First-principles data

reaction Si(CH3)2(N(C(CH3)(NCH3))(CH3))* → Me-amd* + Si(CH3)2* on Ir(111), Me-amd: N,N'-dimethylacetamidinate | RPBE//rev-vdW-DF2 | activation barrier from the adsorbed reactant 0.31 eV
breakup of surface-bound CH2CHCHC into surface-bound CHCHCHC and H fragments on (021)-oriented, Si-terminated C49 TiSi2 (crystal axes chosen so that a < c < b) | rev-vdW-DF2 (remark: this method missed its lab check) | activation barrier from the adsorbed reactant 0.88 eV
MoO2Br2* dissociation to MoOBr2* + O* on Si/Mo(110) with 10.7 Si atoms/nm², 1.12 nm² cell | optB88-vdW//rev-vdW-DF2 (remark: the same calculation in rev-vdW-DF2 missed its lab check on clean surfaces' barriers; an adsorbed state may be short-lived; the barrier may be far too high, as the path may not begin at the reactant's lowest pose; only an estimate, as no saddle converged) | activation barrier from the adsorbed reactant 0.83 eV
reaction Mo((CH3)3CNH2)N* → MoN* + (CH3)3CNH2* on Mo/N-terminated β-Mo2N(001) | rev-vdW-DF2 (remark: this method missed its lab check; the saddle has no imaginary mode on a rigid slab; an earlier saddle may be higher; the saddle is mainly another motion than the bond's breaking) | activation barrier from the adsorbed reactant 0.50 eV
surface reaction CH2C(CH)OH_ads → CH2C(CH)O_ads + H_ads on single-crystal Ru(10-11) | rev-vdW-DF2 (remark: this method missed its lab check) | activation barrier from the adsorbed reactant 0.80 eV
reaction CN* → C* + N* on Si-terminated CoSi2(111) precovered with 16.1 Si per nm², 1.12 nm² cell | RPBE//rev-vdW-DF2 (remark: the saddle has no imaginary mode on a rigid slab; the surface itself rearranges) | activation barrier from the adsorbed reactant 2.48 eV | energy of the transition state less that on the clean surface, both relative to the gas -0.10 eV
decomposition Ir(CH2CHCH2)(CO)3* → Ir(CH2CHCH)(CO)3* + H* over Si-terminated IrSi(011), indexed with b < a < c | rev-vdW-DF2 (remark: this method missed its lab check) | activation barrier from the adsorbed reactant 1.72 eV | energy of the transition state relative to the gas-phase reactant -1.22 eV
SiHN(C(CH3)(NCH3))(CH3)* → SiN(C(CH3)(NCH3))(CH3)* + H* on the Co/Si-terminated CoSi(100) surface | r²SCAN+rVV10//rev-vdW-DF2 (remark: the same calculation in rev-vdW-DF2 missed its lab check; the slab's lower magnetic state isn't used; the top lies below the separated reactants or products) | activation barrier from the adsorbed reactant 0.25 eV